Computed values

compound, space group, method, calculated band gap Eg [eV]
ordered GeS1.5Se0.25Te0.25, R3m, hybrid DFT (HSE06), 0.0